First-principles data

According to ωB97M-V/SMD//B3LYP-D4, the aqueous cleavage of the Si-As bond of SiH2(OH)-AsH2 (a cluster model of arsenic-doped silicon) by OH⁻ with N(CH3)4⁺ (3 further explicit waters, etchant at 1 mol/L, its parts already together, associative path) (remark: this method missed its lab check; in ωB97M-V/SMD it lies below a neighboring minimum, so is no barrier from that side) has a Gibbs energy of the second transition state relative to the separated reactants (Si-As breaks, 25 °C) of -14.9 kJ/mol.
According to r2SCAN on HSE06 geometries, a defect pair of a Ti substitutional on Si and an As substitutional on Si in 4H-SiC [No. 186] (4H polytype, charge 0, spin 1/2, on the hexagonal site of Si and the quasi-cubic site of Si, about Cs symmetry, nucleus: As with 4 C at 1.89 to 1.94 Å, part of the defect, 3.2 Å from the atom with the most spin) has a quadrupole coupling eQVzz/h of ⁷⁵As of -32.0 MHz and a net spin on the atom (in its Voronoi cell) of 0.033 electrons.
At the HSE06 level, a defect pair of a Mn substitutional on Ga and a F substitutional on N in wurtzite GaN (charge +2, spin 2, about Cs symmetry, nucleus: Ga with 4 N at 1.93 to 1.97 Å, 3.02 Å from the atom with the most spin, mean of 2 alike) (remark: the isotropic part lacks core polarization) shows an isotropic ⁶⁹Ga hyperfine coupling a of 12.4 MHz and an axial ⁶⁹Ga hyperfine coupling b (A∥ = a + 2b) of 1.14 MHz.
According to r2SCAN ΔSCF on HSE06+D3(BJ) geometries, an O atom (bonded to 3 Hf at 1.97 to 2.20 Å; 2.1 Å from the defect's centre; 3.3 Å into the amorphous HfO2 from the interface) at an O vacancy (charge 0; 4.2 Å into the amorphous HfO2 from the interface) in a stack of a-HfO$_2$ on monolayer MoS$_2$ (remark: atoms' shifts narrowly missed their lab check; one small model of the interface) has a core-level O 1s binding-energy shift (relative to the same atom without the defect) of 0.38 eV.
At the ωB97M-V/SMD//B3LYP-D4 level, Si–H oxidation in Si(SiH$_3$)$_3$–H (Si model cluster) by HO$_2$⁻(aq) (extra explicit H2O: 6, etchant: 1 mol/L, mechanism: one-step oxidation) (remark: this method missed its lab check) shows an electronic energy of the reactant complex relative to the separated reactants of -32.9 kJ/mol and an electronic energy of the product complex relative to the separated reactants of -467.4 kJ/mol.
According to HSE06 ΔSCF on r2SCAN geometries, Cu on Ga's site next to Se on As's site in zinc-blende GaAs [F-43m] (charge -1, atom: Cu with 3 As at 2.35 Å and 1 Se at 2.46 Å, part of the defect) (remark: such values missed their lab check, which had only other elements; one k-point can split like atoms by about 0.3 eV) has a core-level Cu 2p binding-energy shift (relative to Cu on Ga's site at charge -2) of 0.29 eV.
According to r2SCAN+rVV10, the band of the Si-O stretch of OH bonded to Hf and Si (mixed with the Si-O stretch of OH bonded to Ga and Si; one mode per cell) at the reacting site after the step Ga-O-H* + HfCl4 → Ga-O-HfCl3* + HCl (earlier: GaMe3 binds at O-H and loses Me as CH4, then H2O replaces the grafted group's Me with OH, releasing CH4 (twice)) on α-cristobalite SiO$_2$(101) with a single-silanol density of 4.9 nm⁻² (1.6 nm² supercell) (remark: the product may have lower forms) has a mean length of the stretching bonds of 1.670 Å, a Cartesian force constant between the bond's two atoms (along the bond) of 19.3 eV/Å² and a share of the named motion in the band of 62 %.
According to HSE06 + one-dimensional multiphonon theory, a Ca substitutional on La in rhombohedral LaAlO$_3$ [No. 167] (net spin moment: 1 μB for charge 0, 0 μB for charge -1) (remark: from an extrapolated curve; near or past the s-wave limit, so it only shows fast capture; such values missed their lab check badly, and real capture can be far faster) has a direct multiphonon capture cross-section at 300 K (hole capture at charge -1) of 1.2e-14 cm², a direct multiphonon capture cross-section at 150 K (hole capture at charge -1) of 9.4e-15 cm², a direct multiphonon capture cross-section at 450 K (hole capture at charge -1) of 1.4e-14 cm², a direct multiphonon capture coefficient at 300 K (hole capture at charge -1) of 8.6e-08 cm³/s and an activation energy of the capture cross-section near 300 K (hole capture at charge -1) of 0.01 eV.
According to ωB97X-D3(BJ), the reactant complex of the gas-phase oxidative addition RhCp + SiHCl3 → RhH(SiCl3)Cp (in the S = 1 spin state) has a Si-H distance (bond that the reaction breaks) of 1.47 Å, a Si-H Mayer bond order (bond that the reaction breaks) of 0.94, a Rh-Si distance (bond that the reaction forms) of 2.45 Å, a Rh-Si Mayer bond order (bond that the reaction forms) of 0.52, a Rh-H distance (bond that the reaction forms) of 3.03 Å and a Rh-H Mayer bond order (bond that the reaction forms) of 0.00.
According to r2SCAN ΔSCF on r2SCAN+rVV10 geometries, a C atom (in C4H12NSi; bonded to 2 H, N and C; one of 2 alike) of the adsorbed product of the step SiH2(NEt2)2 → SiH2(NEt2)* + NEt2* on clean (10$\bar{1}$0) surface of wurtzite ZnO (adsorbed at a surface density of 0.75 × 10¹⁴ per cm²) (remark: its lab check passed, but had no case like this; the product may have lower forms) has a core-level C 1s binding energy (from the vacuum level of the adsorbate-free surface, calibrated to one measured line) of 291.38 eV.
According to HSE06, Si on Hf's site next to Si on Hf's site in HfSiO4 [I41/amd] (in its lowest form at each charge) (remark: not checked against measurements) has a relaxation volume (charge +1, Fermi level at the valence band top) of 10.5 Å³ and a relaxation volume (charge +1, Fermi level at the conduction band bottom) of 14.4 Å³.
According to HSE06, interstitial Ta in MgAl2O4 spinel [Fd-3m] has a distance from the Ta atom to its nearest neighbour, O (charge +5) of 1.90 Å, a distance from the Ta atom to its nearest neighbour, O (charge +4) of 1.97 Å, a distance from the Ta atom to its nearest neighbour, O (charge +3) of 2.03 Å, a distance from the Ta atom to its nearest neighbour, O (charge +2) of 2.11 Å, a distance from the Ta atom to its nearest neighbour, O (charge +1) of 1.87 Å and a distance from the Ta atom to its nearest neighbour, O (charge 0) of 1.88 Å.
According to r2SCAN+rVV10, the band of the symmetric C-H stretch of CH3 bonded to Al (one mode per cell) at the reacting site after the step O-H* + O-AlMe2* → (O)2AlMe* + CH4 (earlier: AlMe3 monomer binds at O-H and loses Me as CH4) on amorphous InGaZnO$_4$ surface with 6.9 OH groups per nm² (1.2 nm² supercell) (remark: not checked against measurements; one small patch, and a learned potential made the glass; noisy force constants; the product may have lower forms) has an infrared intensity (per cell, field normal to the surface) of 2.3 km/mol.
At the HSE06 on r2SCAN geometries level, R3m InGaZnO$_4$ with 25% of the Zn atoms replaced by Sn (3.1×10²¹ cm⁻³) (Ga and Zn on separate crystal planes, periodically arranged neutral dopants, cell fixed to the undoped r2SCAN one, site point group m, spin-orbit interaction omitted) (remark: not checked against measurements; the host is distorted throughout the cell; another form is close in energy, and other methods may prefer it; the valence band edge is ill-defined) shows a computed mean energy of the Sn s level in the gap (above the valence band edge) of 2.75 eV, a computed bottom of the Sn s level in the gap (above the valence band edge) of 2.57 eV, a computed top of the Sn s level in the gap (above the valence band edge) of 2.96 eV, a filling of the Sn s level in the gap of 100 % and a share on Sn of the Sn s level in the gap of 34 %.
According to GGA-PBEsol, diffusion of the substitutional Co–Al-vacancy pair along the Σ3 (111)[1$\bar{1}$0] STGB of CsCl-type RhAl (remark: not checked against measurements) has a segregation energy from the same defect in bulk RhAl (negative if bound) of -1.08 eV.
At the PBE0-D3(BJ)/SMD//B3LYP-D4 level, the wet-etch step in which HF in water breaks the Ti-O bond of the TiO$_2$ cluster model Ti(OH)$_3$-OTi(OH)$_3$ (4 additional explicit waters, etchant concentration 1 mol/L, via initial coordination of the entering group to the metal) (remark: this method missed its lab check; includes the metal's uptake of water; the metal may hold too few waters; forms with a further bridge, which can be much lower, were left out) shows a Gibbs energy of the reactant complex relative to the separated reactants (25 °C) of 9.4 kJ/mol, a Gibbs energy of the first transition state relative to the separated reactants (Ti-F forms, 25 °C) of 26.7 kJ/mol, a Gibbs energy of the intermediate relative to the separated reactants (with the bond whole and a new group other than water on the metal, 25 °C) of -22.6 kJ/mol, a Gibbs energy of the second transition state relative to the separated reactants (Ti-O breaks, 25 °C) of 19.7 kJ/mol and a Gibbs energy of the product complex relative to the separated reactants (25 °C) of 11.6 kJ/mol.